Computed values

formula & space group & case & method & remark & result \\
\hline
indium gallium zinc oxide (InGaZnO$_{4}$) & - & O recoil, layered, Ga/Zn-ordered structure, axes b < a < c, bonded to 3 In and 1 Zn, 182-atom cell at 0 K, kicked along [0.04 1 0.49], 31° from pointing at a bonded neighbour, on a line that passes 1.1 Å from the O atom 2.6 Å ahead, one trajectory after a recoil of 20.6 eV & HSE06 on r2SCAN geometries & not checked against measurements & excess energy of the relaxed damaged cell over the undamaged cell 6.00 eV \\
As$_{2}$GaIn & - & As recoil, CuAu-type ordered zinc blende, 2 Ga + 2 In nearest neighbours, 144-atom supercell, 0 K, PKA along [1 -0.47 -0.69], 56° from the nearest bond, impact parameter 1.2 Å to the In atom 4.8 Å ahead along the path & r2SCAN molecular dynamics & not checked against measurements & stored energy of the relaxed damage for a recoil energy of 13.1 eV 6.19 eV; stored energy of the relaxed damage for a recoil energy of 14.3 eV 5.55 eV \\
disilicon dinitride oxide (Si$_{2}$N$_{2}$O) & - & Si recoil, sinoite, lattice a > b > c, PKA coordinated by 3 N + 1 O, 200 atoms, T = 0 K, launched ≈3° off [100], 59° off the direction to a bonded neighbour, its line missing the N atom 0.9 Å ahead by 1.5 Å, E$_{PKA}$ = 51.4 eV, one trajectory & DFT-r2SCAN & not checked against measurements; run without spin, though a magnetic state lies lower & excess energy of the relaxed damaged cell over the undamaged cell 19.50 eV \\
GaSb & F-43m & recoiling Sb atom, bonded to 4 Ga, 144-atom cell at 0 K, kicked along [1 0.08 0.09], 55° from pointing at a bonded neighbour, on a line that passes 1.6 Å from the Ga atom 4.8 Å ahead & r2SCAN molecular dynamics & not checked against measurements & stored energy of the relaxed damage for a recoil energy of 14.3 eV 1.40 eV; stored energy of the relaxed damage for a recoil energy of 15.7 eV 6.72 eV; stored energy of the relaxed damage for a recoil energy of 17.2 eV 6.50 eV \\
BN & F-43m & recoiling N atom, bonded to 4 B, 184-atom cell at 0 K, kicked along [0.75 0.4 1], 54° from pointing at a bonded neighbour, on a line that passes 0.9 Å from the N atom 2.4 Å ahead & r2SCAN molecular dynamics & not checked against measurements & stored energy of the relaxed damage for a recoil energy of 32.6 eV 14.64 eV; stored energy of the relaxed damage for a recoil energy of 35.7 eV 14.64 eV \\
AlSb & F-43m & recoiling Al atom, bonded to 4 Sb, 144-atom cell at 0 K, kicked about 3° off [110], 38° from pointing at a bonded neighbour, on a line that passes 0.2 Å from the Al atom 4.4 Å ahead, one trajectory after a recoil of 11.9 eV & PBEsol on r2SCAN geometries & not checked against measurements & excess energy of the relaxed damaged cell over the undamaged cell 2.24 eV \\
hafnium dioxide (HfO$_{2}$) & - & O recoil, monoclinic baddeleyite, a < b < c, β = 99°, PKA site CN = 3 (Hf), N = 192 atoms, T = 0 K, recoil angle ≈ 3° to [010] and 40° to a bonded neighbor's direction, O atom 2.5 Å ahead at impact parameter 1.2 Å, E$_{PKA}$ = 22.6 eV, one MD run & HSE06 on r2SCAN geometries & not checked against measurements & excess energy of the relaxed damaged cell over the undamaged cell 5.12 eV \\